decomposition of surface-bound CH2CHCHCH to surface-bound CH2CHCCH and hydrogen adatom on Rh(100) by RPBE//rev-vdW-DF2 -> forward barrier E_a,fwd, referenced to the adsorbed reactant 0.38 eV
reaction Ni(CH2CHCH2)(Cp)* → Ni(Cp)* + CH2CHCH2* on Ni-terminated δ-Ni2Si(100) (axes b < a < c) precovered with 7.6 H per nm², cell cross-section 1.05 nm^2 by optB88-vdW//rev-vdW-DF2 (remark: the same calculation in rev-vdW-DF2 missed its lab check on clean surfaces' barriers; the layer rearranges into a higher form than its reference, and a lower one may exist; close to its periodic image, so may depend on the cell's size; a lower path may have been missed; only an estimate, as no saddle converged) -> apparent activation energy relative to the gas-phase reactant -1.44 eV
low-cristobalite SiO2(101) with 4.9 NH2 per square nanometre, etch step (*O)3Si(NH2) + H2O(g) → (*O)2Si(NH2)(OH) + *OH (H2O breaking the Si-O back bond), supercell cross-section 1.63 nm² by r2SCAN+rVV10 (remark: the surface is metastable, as it has a lower form; charges from the smooth valence density) -> net Bader charge on the atoms originating from the gas at the transition state -0.13 e, summed Bader partial charge of the atoms supplied by the gas (after reaction, before product desorption) -0.15 e
low-density amorphous InGaZnO4 (4.75 g/cm³), Ga atom (neighbours O at 1.85, 1.87 and 1.90 Å; nearest metal Ga at 3.23 Å; 2.91 Å from the defect) with the most spin in its sphere at an O vacancy holding one H (charge 0; as H on metal; the missing O was bonded to 2 In, 1 Ga and 1 Zn; nearest metals In at 1.9 Å, In at 2.5 Å, Zn at 2.6 Å, Ga at 2.9 Å and Zn at 3.4 Å) by LAK on r2SCAN geometries (remark: not checked against measurements; a learned potential made the glass; it may ionize in a larger cell; the isotropic part lacks core polarization; this form is never the stable one in HSE06) -> ⁶⁹Ga Fermi-contact hyperfine constant 2609 MHz, ⁶⁹Ga hyperfine tensor eigenvalue closest to zero 2553 MHz, intermediate-magnitude principal component of the gallium-69 hyperfine interaction 2554 MHz, largest-magnitude principal value of the ⁶⁹Ga hyperfine tensor 2721 MHz
aqueous reaction with reactants SiHF(SiH3)2 and NH2OH and products SiF(ONH2)(SiH3)2 and H2, pure water as a continuum only, non-dissociated solutes at 1 mol/L by r2SCAN-D4/SMD//B3LYP-D4 (remark: checked against only a few measurements) -> Gibbs free energy of reaction at 25 °C -70.6 kJ/mol
aqueous cleavage of the Si-O bond of Si(OH)3-OAs(OH)2 (a cluster model of arsenic-doped oxide) by H3PO4 with H3O⁺, 3 additional explicit water molecules, 1 M preassociated etchant, associative pathway by ωB97M-V/SMD//B3LYP-D4 (remark: this method missed its lab check) -> maximum Gibbs energy rise from the reactants or any minimum to a later transition state at 25 °C 58.3 kJ/mol, decadic logarithm of the Eyring–Polanyi rate per bond in s⁻¹ at 25 °C with the pre-formed etchant complex at 1 mol dm⁻³ 2.6
amorphous In-Ga-Zn oxide (In:Ga:Zn = 4:1:1), O atom (bonded to 1 In and 2 Zn; 2.87 Å from the defect) at an O vacancy holding two H (charge 0; as two H on metals; the missing O was bonded to 3 In and 1 Zn; nearest metals In at 2.2 Å, Zn at 2.2 Å, In at 2.3 Å, In at 2.5 Å and Ga at 3.2 Å) by r²SCAN (remark: not checked against measurements; a learned potential made the glass; with the core hole its sign may differ) -> initial-state oxygen 1s core-electron binding energy minus its mean value in the film without defects -0.86 eV, O 1s binding energy shift without final-state effects, relative to the same atom in the absence of the defect -0.12 eV
clean Ge(001)-2×1, reaction PH2C(CH3)3(g) → PHC(CH3)3* + H* (dissociative adsorption) at neighbouring atoms of two dimers in one row (bare Ge and bare Ge), 2.56 nm² cell by r2SCAN+rVV10 (remark: this method missed its lab check on barriers) -> transition-state energy relative to the adsorbed state 0.83 eV, TS energy vs. separated reactants -0.73 eV, reverse activation energy 0.75 eV
layered hexagonal (held flat) Al0.67Sc0.33N with Zn on 4.17% of the cation sites and O on 4.17% of the anion sites, stress-free, one quasi-random Al30Sc16Zn2N46O2 cell by r2SCAN+rVV10 (remark: the same calculation in HSE06 missed its lab check) -> calculated band-gap energy (counting any defect levels) 1.91 eV
alpha-Al2O3, rhodium substituting for aluminum, charge +1, spin 1/2, about C1 symmetry, nucleus: O with 3 Al at 1.86 to 2.01 Å and 1 Rh at 1.94 Å, 1.94 Å from the atom with the most spin by r2SCAN on HSE06 geometries (remark: in a test radical the isotropic part was over 25% off the all-electron value) -> ¹⁷O Fermi contact term -11.8 MHz, ¹⁷O anisotropic hfi parameter (A∥ − a)/2 -13.1 MHz
reaction SiBrI* → SiI* + Br* on Si-terminated ZrSi2(021) (axes c < a < b) by rev-vdW-DF2 (remark: this method missed its lab check) -> forward barrier E_a,fwd, referenced to the adsorbed reactant 0.10 eV
gas-phase ion-pair formation e⁻ + BMe2(SiMe3) → BMe2⁺ + SiMe3⁻ + e⁻ by ωB97M-V//ωB97X-D3(BJ) (remark: not checked against measurements) -> 0 K thermochemical limit for the reaction 8.66 eV
cubic GaSb (space group F-43m, cubic), shear plane (111), shear direction [11-2], remaining stresses zero by PBEsol -> true shear stress τ at γ = 21% 3.15 GPa, true shear stress τ at γ = 24.5% 3.19 GPa, true shear stress τ at γ = 28% 3.16 GPa, true shear stress τ at γ = 31.5% 2.99 GPa
HfZrO4 (space group Pc), Sc on Hf's site next to Si on Hf's site, polar orthorhombic phase, Hf and Zr in alternate (001) planes, charge 0, spin 1/2, about C1 symmetry by r2SCAN on HSE06 geometries (remark: a lower, rearranged state exists) -> total spin population on the Hf atoms 0.00 electrons, total spin population on the O atoms 1.02 electrons, total spin population on the Sc atoms 0.00 electrons, total spin population on the Si atoms -0.01 electrons, total spin population on the Zr atoms -0.01 electrons
gaseous Ni(OH)(hfac), name: (hexafluoroacetylacetonato)(hydroxo)nickel by PBE0-D3(BJ)//ωB97X-D3(BJ) (remark: not checked against measurements) -> VIE 10.04 eV, E(neutral) − E(anion) with both at the neutral equilibrium geometry 1.87 eV, electron affinity E(optimized neutral) − E(optimized anion) 2.03 eV, negative-ion vertical detachment energy 2.36 eV
hexagonal Os (space group P63/mmc, hexagonal), vacancy-mediated iridium diffusion, substitutional on the Os site, paired with V_Os by optB86b-vdW on r2SCAN geometries (remark: not checked against measurements) -> barrier to migration parallel to the (001) plane 3.11 eV, upper bound on the 3D migration barrier 3.27 eV, E_saddle,max (solute hops) − E_min (solute–vacancy pair) 2.89 eV, solute–vacancy binding enthalpy at 0 K (positive when the pair is bound) 0.18 eV
gas-phase reaction SiF3NH2 + NH3 → SiF2(NH2)2 + HF by transition-state theory with Eckart tunneling on CCSD(T)//ωB97X-D3(BJ) (remark: the same calculation in ωB97M-V missed its lab check on rates) -> common logarithm of the high-pressure limiting rate coefficient in cm³ molecule⁻¹ s⁻¹ at 100 °C -28.5, common logarithm of the high-pressure limiting rate coefficient in cm³ molecule⁻¹ s⁻¹ at 200 °C -25.5, common logarithm of the high-pressure limiting rate coefficient in cm³ molecule⁻¹ s⁻¹ at 300 °C -23.4, common logarithm of the high-pressure limiting rate coefficient in cm³ molecule⁻¹ s⁻¹ at 400 °C -22.0
reaction HfH(cyclo[CCHCHCHCH])Cp(NH)* → HfHCp(NH)* + cyclo[CCHCHCHCH]* on Hf/N-terminated HfN(100) by RPBE//rev-vdW-DF2 (remark: only an estimate, as no saddle converged) -> forward barrier E_a,fwd, referenced to the adsorbed reactant 1.35 eV
anatase TiO2(001) ALD starting surface with 4.7 terminal hydroxyls (OH) per nm², reaction OH* + N2H4 → NHNH2* + H2O (surface group's replacement), periodic surface cell, 1.28 nm² by r2SCAN+rVV10 (remark: not checked against measurements; a barrierless path may exist) -> transition-state energy relative to the adsorbed state 0.77 eV, TS energy vs. separated reactants -0.35 eV, barrier for the back reaction of the adsorbed products 0.06 eV, overall energy barrier including desorption (largest rise from any state to a later one) 1.44 eV
2H-AlN, complex of carbon substituting for nitrogen and calcium substituting for aluminum, minimum-energy configuration at every charge state by r²SCAN (remark: its two charges lie on unlike sites or axes; not checked against measurements) -> (0/-) charge transition level above the VBM 0.89 eV, pressure coefficient of the (0/-1) transition level relative to the valence band maximum 7 meV/GPa, linear pressure coefficient of E_CBM − ε(0/-1) 35 meV/GPa
gas-phase dissociative electron attachment e⁻ + ScEt2(NH2) → ScEt2 + NH2⁻ by ωB97M-V//ωB97X-D3(BJ) (remark: not checked against measurements) -> 0 K thermochemical limit for the reaction 3.79 eV
hexagonal La2O3 (space group P-3m1, trigonal), complex of strontium substituting for lanthanum and an oxygen vacancy, minimum-energy configuration at every charge state by DD-r2SCAN (remark: not checked against measurements) -> relaxation volume in charge state 0 5.1 Å^3
gas-phase insertion Si(CH3)3(N(CH3)2) + GeH2 → CH3GeH2Si(CH3)2N(CH3)CH3 by transition-state theory with Eckart tunneling on r2SCAN-D4//ωB97X-D3(BJ) (remark: the same calculation in ωB97M-V missed its lab check on rates; may be far slower at low pressure) -> common logarithm of the high-pressure limiting rate coefficient in cm³ molecule⁻¹ s⁻¹ at 100 °C -19.8, common logarithm of the high-pressure limiting rate coefficient in cm³ molecule⁻¹ s⁻¹ at 200 °C -18.9, common logarithm of the high-pressure limiting rate coefficient in cm³ molecule⁻¹ s⁻¹ at 300 °C -18.2, common logarithm of the high-pressure limiting rate coefficient in cm³ molecule⁻¹ s⁻¹ at 400 °C -17.7
hexagonal MoC (space group P-6m2, hexagonal), vacancy-mediated iron diffusion, at a C lattice site with a paired C vacancy, rich limits bounded by the pure elements or by spontaneously forming vacancies, no competing compounds included by PBEsol on r2SCAN geometries (remark: the same calculation in r2SCAN missed its lab check; a lower path may be missing; diffusion in real samples may be far faster) -> activation energy of diffusion with equilibrium vacancies, Mo-rich 3.97 eV, activation energy of diffusion with equilibrium vacancies, C-rich 4.42 eV